formula; symmetry; case; theory; remark; surface energy [J/m²]
RuIn2; Fddd; (011) surface; r2SCAN; -; 1.03
SrMg9Ag3; C2/m; (010) surface; r2SCAN; -; 0.81
ZrCu2Al5; I4/mmm; (112) surface plane; r2SCAN; -; 1.44
MoBe12; I4/mmm; (210) surface plane; r2SCAN; -; 2.59
Mg3Mn4Si4; Immm; (011) surface plane; r2SCAN; -; 1.27
CaAu2P4; Fddd; (001) surface plane; r2SCAN; -; 0.44
LiSH; Pcca; (001) surface; r2SCAN+rVV10; -; 0.38
lithium nitridoferrate(III); Ibam; (121) surface plane; r2SCAN; -; 0.94
Pt5S4; P21/c; (001) surface plane; r2SCAN+rVV10; -; 0.89
TiTe5; Cmcm; (041) surface plane; r2SCAN+rVV10; -; 0.25
Sr2AgScO4; P4/mmm; (110) surface plane; r2SCAN; -; 0.84
TiMnSi2; Pbam; (001) surface; r2SCAN; -; 1.97
AgInAl4Se8; F-43m; (110) surface plane; r2SCAN; -; 0.51
Ti3VMo; C2/m; (102) surface plane; r2SCAN; -; 2.16
CdAl4P4Se; R3m; (11-23) surface plane; r2SCAN+rVV10; may be polar; 1.09
ordered AlAs0.5P0.5; P-4m2; (100) surface plane; r2SCAN+rVV10; -; 1.07